Computed values

With r2SCAN+rVV10//rev-vdW-DF2, we obtain for the surface reaction Ta(NH3)Cl2* → TaCl2* + NH3* on the N termination of ε-phase TaN(10-11) (remark: this method puts whole depositions too far uphill) a ΔE_rxn (species adsorbed separately) of -0.49 eV.
Calculations on the etch step NF3(g) → F (on 1 Ge) + NF2 (near the surface, with no covalent bond to it) (NF3 breaking its N-F bond) on bare Ge(111), with adatoms and rest atoms (2×2) (surface unit cell of 1.66 nm²) with HSE06-D3(BJ)//r2SCAN+rVV10 (remark: not checked against measurements; the path was followed in a higher electronic state) yield an E(TS) − E(adsorbed state) of 0.66 eV, a TS energy relative to separated reactants of 0.50 eV, a reverse barrier of 2.43 eV and an overall barrier (largest rise from any state to a later one) of 0.66 eV.
Calculations on C2H4 on clean Ir(111) (undissociated, 0.98 molecules/nm²) with vdW-DF2 yield a shortest bond from adsorbate C to surface Ir of 2.21 angstrom.
Calculations on Ca and Hf co-doped wurtzite AlN (16.7% and 16.7% of cation sites, respectively) ((0001) film, εxx = εyy = +1%, single SQS cell (Al32Ca8Hf8N48)) with DFT-LDA (remark: the same calculation in HSE06 missed its lab check) yield a calculated energy band gap (counting any defect levels) of 1.69 eV.
With r2SCAN+rVV10, we obtain for tetragonal (P42/nmc) ZrO2 with Sc on 6.25% of the cation sites and F on 3.12% of the anion sites (stress-free, one quasi-random Zr30Sc2O62F2 cell) (remark: this method missed its lab check) a relative energy with respect to the ferroelectric Pca2_1 phase of 33.0 meV per formula unit.
Calculations on the gas-phase dissociative ionization e⁻ + SnEt2Cl2 → SnEt2Cl⁺ + Cl + 2 e⁻ with r2SCAN-D4//ωB97X-D3(BJ) (remark: not checked against measurements) yield a thermodynamic threshold energy at 0 K of 10.80 eV.
Calculations on the band of the bend of OH bonded to two Hf (the higher in wavenumber of 2 such; one mode per cell) at the reacting site after the step O-H* + SiMe2(NMe2)2 → O-SiMe2(NMe2)* + HNMe2 on OH-covered monoclinic HfO2(-111) (2.3 terminal OH nm⁻², 2.3 bridging OH nm⁻²) (1.3 nm² supercell) with DFT (PBEsol) (remark: such values missed their lab check in r2SCAN+rVV10; the product may have lower forms) yield a harmonic wavenumber of 947 cm⁻¹.
Calculations on the Rh(CH2CHCH)_ads → Rh_ads + CH2CHCH_ads step on the Al/Rh-terminated RhAl(110) surface with rev-vdW-DF2 yield a Rh–C distance in the transition state, breaking bond of 2.92 angstrom, a TS imaginary mode frequency with a frozen slab (absolute value) of 65 cm⁻¹, a q_ads(TS), net Bader charge of -1.60 e and a ZPVE correction to the forward barrier height of -0.04 eV.
Calculations on Na on C's site in C [Fd-3m] (neutral, 3 unpaired electrons) with DFT (r2SCAN) yield a distance of the sodium atom from its nominal lattice position of 0.02 angstrom.
With hybrid DFT (HSE06), we obtain for HfO2 in the monoclinic P21/c phase with cation-site fractions of 6.25% Al and 3.12% Si and a compensating O-site vacancy fraction of 1.56% (fully relaxed, single Hf29Al2SiO63 SQS) (remark: not checked against measurements) an average high-frequency dielectric constant ε∞ of 4.13.
Calculations on gaseous SiMe3 (name: trimethylsilyl radical) with r2SCAN-D4//ωB97X-D3(BJ) (remark: this method's mean absolute error is over its lab check's limit) yield an adiabatic EA of 0.68 eV.
Calculations on Pca2₁ ZrO2 (monodomain (111) film at a biaxial strain of -1%, Voigt axes set with 1 on the long axis and 3 on the polarization vector counted from the fluorite structure) with DFT-LDA (remark: not checked against measurements) yield a piezoelectric stress constant e33 of -2.03 C/m², a piezoelectric stress constant e31 of -1.06 C/m², a piezoelectric stress constant e32 of -1.79 C/m², a piezoelectric stress constant e15 of -0.15 C/m² and a piezoelectric stress constant e24 of 0.77 C/m².